According to r²SCAN, Hg2ZnS2Se in P3m1, trigonal has a formation energy of -0.44 eV atom⁻¹.

According to PET-OMat-S (machine-learned potential), MnZnS2 in P-3m1, trigonal (remark: not the ground state) has a formation energy of -0.51 eV atom⁻¹.

At the DFT-LDA level, VPBr in P-6m2, hexagonal shows a formation energy of -0.48 eV atom⁻¹.

According to PBE+U, Tm2V2O7 in Fd-3m has a formation energy of -3.26 eV atom⁻¹.

At the DFT-LDA level, Cs2LiOs2O6 in R-3 (remark: doubtful: it includes the strain energy of another functional's geometry) shows a formation energy of -1.46 eV atom⁻¹.

At the DFT-LDA level, Ti3PtAl4 in Pm, monoclinic (remark: doubtful: it includes the strain energy of another functional's geometry) shows a formation energy of -0.51 eV atom⁻¹.

At the rev-vdW-DF2 level, SrPbCl4 in P4/nmm, tetragonal shows a formation energy of -1.86 eV atom⁻¹.

At the PET-OMat-S (machine-learned potential) level, HfWN2 in P-6, hexagonal shows a formation energy of -1.01 eV atom⁻¹.

According to RPBE, a sheet of NbWTe4 (remark: doubtful: it includes the strain energy of another functional's geometry) has a formation energy of -0.21 eV atom⁻¹.

According to MACE-MPA-0 (machine-learned potential), CaBe3O4 in P-62c, hexagonal has a formation energy of -2.88 eV atom⁻¹.

According to r²SCAN, NiCu in P4/nmm (remark: doubtful: it includes the strain energy of another functional's geometry) has a formation energy of 0.03 eV atom⁻¹.

According to GGA-PBE, In8As5Sb3 in Pm, monoclinic has a formation energy of -0.18 eV atom⁻¹.

According to GGA-PBEsol, L21 VMn2Si has a formation energy of -0.60 eV atom⁻¹.

According to GGA-PBE, cubic perovskite YAlO3 (remark: doubtful: it includes the strain energy of another functional's geometry) has a formation energy of -3.14 eV atom⁻¹. In the lab, YAlO3 (perovskite, Pnma) shows a formation enthalpy of -1813.4 kJ/mol (298 K).

According to r²SCAN, NbSiC2 in P63mc, hexagonal has a formation energy of 0.03 eV atom⁻¹.

According to PET-MAD-S 1.6 (machine-learned potential), Ti4TaW3C4 in Cm, monoclinic has a formation energy of -0.57 eV atom⁻¹.